Calculated properties

Pt₂In₃ intermetallic in P3̄m1, #164, aluminum at the platinum position (Al(Pt)), 1 of 12 replaced / HSE12s / DOS near EF (about ±0.4 eV) 0.205 states/eV per atom
Y₅S₇ (yttrium sulfide) in C2/m, #12, phosphorus at the sulfur position (P(S)) (site 2 of 4), 1 of 21 replaced / r2SCAN+rVV10 / DOS near EF (about ±0.4 eV) 0.124 states/eV per atom
Zr₂AgIn intermetallic in P4/mmm, #123, neutral oxygen interstitial defect (Oᵢ), 32-site supercell / HSEsol / DOS near EF (about ±0.4 eV) 0.612 states/eV per atom
ZrHf₅CO₂ in Cm, #8 / PBEsol / DOS near EF (about ±0.4 eV) 0.742 states/eV per atom / G_Hill 82.01 GPa / VRH Young's modulus 213.6 GPa / Γ-point frequency of the computational cell's topmost phonon branch 591.7 cm⁻¹ / mixing enthalpy with respect to P3̄1m Zr₆CO₂ and P3̄1m Hf₆CO₂ -0.336 meV/atom / Poisson's ratio (Voigt–Reuss–Hill average) 0.302
Zr₃Hf₃CN₃ in Cm, #8, neutral zirconium-on-hafnium antisite defect (Zr(Hf)) (next to 3 C and 3 N), 30-site supercell / HSE06 / DOS near EF (about ±0.4 eV) 0.375 states/eV per atom
TiZr₂CN₂ in P3m1, #156, molybdenum at the zirconium position (Mo(Zr)) (next to 3 C and 3 N), with 12.5% molybdenum / r²SCAN / DOS near EF (about ±0.4 eV) 0.308 states/eV per atom
Zr₃Zn₃N (zirconium zinc nitride) in Fd3̄m, #227, titanium at the zirconium position (Ti(Zr)), 1 of 12 replaced / r²SCAN / DOS near EF (about ±0.4 eV) 0.619 states/eV per atom
Hf₆PtBi intermetallic in Pm3̄, #200, palladium at the platinum position (Pd(Pt)), 1 of 4 replaced / HSE12 / DOS near EF (about ±0.4 eV) 0.513 states/eV per atom
CaMgCu2P2 in P-3m1 / BEEF-vdW / DOS near EF (about ±0.4 eV) 0.086 states/eV per atom
TaPtS2Se2, Cl substituting for Se (next to 2 Pt and 1 Ta) in a sheet, 6.25% Cl / LDA / DOS near EF (about ±0.4 eV) 0.361 states/eV per atom
Sc3GaO in Cmcm / HSE06 / DOS near EF (about ±0.4 eV) 0.484 states/eV per atom
MoTaS₄ (molybdenum tantalum sulfide) in P6̄m2, #187, arsenic at the sulfur position (As(S)) (next to 3 Mo), 1 of 16 replaced / rev-vdW-DF2 / DOS near EF (about ±0.4 eV) 0.518 states/eV per atom